Computed values

With r²SCAN, we obtain for a palladium dopant on a tantalum site in B-Ta₂O₅ in #15 (remark: this charge state isn't settled) a minimum Pd–O interatomic distance in charge state -2 of 1.96 Å, a Δr(Pd) from the lattice site, q = -2 of 0.16 Å, a minimum Pd–O interatomic distance in charge state -3 of 2.08 Å, a Δr(Pd) from the lattice site, q = -3 of 0.11 Å, a minimum Pd–O interatomic distance in charge state -5 of 2.04 Å and a Δr(Pd) from the lattice site, q = -5 of 1.06 Å.

Calculations on the surface reaction AlCl₂I* → AlClI* + Cl* over θ-CuAl₂(101) (Al/Cu termination) with harmonic transition-state theory on rev-vdW-DF2 (remark: this method missed its lab check on barriers) yield a log10 of the forward rate constant in s⁻¹ at 200 °C of 11.9, a log10 of the forward rate constant in s⁻¹ at 300 °C of 12.0, a log10 of the forward rate constant in s⁻¹ at 400 °C of 12.1, a log10 of the backward rate constant in site⁻¹ s⁻¹ at 300 °C and unit coverages of 11.9 and a log10 of the reactive sticking coefficient at 300 °C of 0.0.

Calculations on a surface N atom (bonded to 3 Ga, and to C of the adsorbate; level with the adsorbate-free surface's top heavy atom) beside intact adsorbed CO on clean GaN(101̄0) (adsorption density 1.01 nm⁻²) with r²SCAN ΔSCF on r²SCAN+rVV10 geometries (remark: its lab check passed, but had no case like this) yield a BE(N 1s) relative to E_vac of the surface prior to adsorption (single-line experimental calibration) of 402.01 eV, a N 1s core-level shift with respect to the substrate line of 0.22 eV, an initial-state component of the N 1s binding energy shift with respect to the substrate line of -0.09 eV and a final-state (screening) contribution to the N 1s binding energy shift from the substrate line of 0.31 eV.

Calculations on the gas-phase ion-pair formation e⁻ + GaMe(OSiMe3) → Ga(OSiMe3)⁺ + CH3⁻ + e⁻ with CCSD(T)//ωB97X-D3(BJ) (remark: not checked against measurements) yield a reaction threshold energy from thermochemistry at 0 K of 9.64 eV.